Ru (Fm$\bar{3}$m), one-dimensional strain normal to (111), laterally clamped / PBEsol / tensile stress (true) at 1.2% extension 7.93 GPa / tensile stress (true) at 3% extension 18.5 GPa
Mo (Im$\bar{3}$m), ordered alloy with calcium at a site fraction x = 1/16 on the molybdenum sublattice, uncharged Mo$_{15}$Ca ordered cell, symmetry Pm-3m, pulled along [100] under uniaxial stress / r²SCAN / tensile stress (true) at 15% extension 25.0 GPa
CdSe (F$\bar{4}$3m), tensile axis ∥ [110], all other σ$_{ij}$ = 0 / PBEsol / tensile stress (true) at 15% extension 5.01 GPa / tensile stress (true) at 17.5% extension 5.23 GPa / tensile stress (true) at 20% extension 5.24 GPa / tensile stress (true) at 21.2% extension 5.19 GPa / tensile stress (true) at 22.5% extension 4.82 GPa
P (Cmce), black phosphorus structure, a < c < b, uniaxial tension along [010], other stresses relaxed / optB88-vdW (remark: past the first instability in r2SCAN+rVV10) / tensile stress (true) at 7.5% extension 1.94 GPa / tensile stress (true) at 10% extension 2.14 GPa / tensile stress (true) at 11.2% extension 2.18 GPa / tensile stress (true) at 12.5% extension 2.18 GPa / tensile stress (true) at 15% extension 2.16 GPa / tensile stress (true) at 17.5% extension 2.09 GPa
Ge (Fd$\bar{3}$m), ordered alloy with antimony at a site fraction x = 1/16 on the germanium sublattice, Ge$_{15}$Sb (R3m), uncharged cell, stretched in the [111] direction with all other strains free to relax / PBEsol / tensile stress (true) at 15% extension 10.9 GPa / tensile stress (true) at 17.5% extension 11.6 GPa / tensile stress (true) at 18.6% extension 11.6 GPa / tensile stress (true) at 20% extension 11.5 GPa
W (Im$\bar{3}$m), ordered alloy with palladium at a site fraction x = 1/16 on the tungsten sublattice, uncharged W$_{15}$Pd ordered cell, symmetry Pm-3m, pulled along [100] under uniaxial stress / r²SCAN / tensile stress (true) at 15% extension 24.7 GPa / tensile stress (true) at 17.5% extension 23.7 GPa
NiSi$_2$ (Fm$\bar{3}$m), fluorite structure, uniaxial tension along [100], all other stress components relaxed / RPBE (remark: past the first instability in r2SCAN) / tensile stress (true) at 40% extension 22.3 GPa / tensile stress (true) at 42.5% extension 23.0 GPa / tensile stress (true) at 45% extension 23.7 GPa / tensile stress (true) at 47.5% extension 24.4 GPa / tensile stress (true) at 50% extension 25.0 GPa / tensile stress (true) at 52.5% extension 25.6 GPa
WC (P$\bar{6}$m2), WC-type, [0001] tension under a constant hydrostatic pressure of 4 GPa, other stress components relaxed, stress and strain relative to the hydrostatic state / RPBE (remark: past the first instability in r2SCAN) / tensile stress (true) at 30% extension 104.4 GPa / tensile stress (true) at 32.5% extension 102.9 GPa / tensile stress (true) at 35% extension 100.4 GPa
ZnS (F$\bar{4}$3m), tensile axis ∥ [100], all other σ$_{ij}$ = 0 / PBEsol (remark: past the first instability in r2SCAN) / tensile stress (true) at 32.5% extension 24.9 GPa / tensile stress (true) at 35% extension 26.3 GPa / tensile stress (true) at 37.5% extension 27.6 GPa / tensile stress (true) at 40% extension 28.6 GPa / tensile stress (true) at 42.5% extension 29.4 GPa / tensile stress (true) at 45% extension 30.0 GPa
BaZrO$_3$ (Pm$\bar{3}$m), cubic perovskite structure, stretched along [111] with the remaining stresses relaxed to zero / r²SCAN (remark: past the first instability in r2SCAN) / tensile stress (true) at 7.5% extension 15.5 GPa / tensile stress (true) at 10% extension 19.9 GPa / tensile stress (true) at 12.5% extension 24.0 GPa / tensile stress (true) at 15% extension 27.9 GPa / tensile stress (true) at 17.5% extension 31.4 GPa / tensile stress (true) at 20% extension 34.7 GPa
TaAl$_3$ (I4/mmm), D0_22, uniaxial-strain loading perpendicular to (110), no lateral relaxation / PBEsol / tensile stress (true) at 1.2% extension 3.66 GPa / tensile stress (true) at 3% extension 8.41 GPa / tensile stress (true) at 6% extension 14.7 GPa / tensile stress (true) at 9% extension 19.2 GPa / tensile stress (true) at 12% extension 22.3 GPa / tensile stress (true) at 15% extension 24.4 GPa
Si$_2$N$_2$O (Cmc2$_1$), sinoite structure (lattice parameters c < b < a), tension along [001] under uniaxial stress / RPBE / tensile stress (true) at 15% extension 38.6 GPa / tensile stress (true) at 17.5% extension 41.3 GPa / tensile stress (true) at 20% extension 41.8 GPa / tensile stress (true) at 21.2% extension 41.2 GPa / tensile stress (true) at 22.5% extension 39.9 GPa
NiGe (Pnma), MnP prototype, b < a < c setting, [100] tensile loading, other stresses relaxed to zero / RPBE / tensile stress (true) at 1% extension 0.91 GPa / tensile stress (true) at 2.5% extension 1.57 GPa / tensile stress (true) at 5% extension 3.38 GPa / tensile stress (true) at 7.5% extension 4.79 GPa / tensile stress (true) at 10% extension 5.61 GPa / tensile stress (true) at 12.5% extension 6.65 GPa
NbAl3 (I4/mmm), D022 structure, in tension along [111], other stresses relaxed / PBEsol (remark: past the first instability in r2SCAN) / tensile stress (true) at 30% extension 21.6 GPa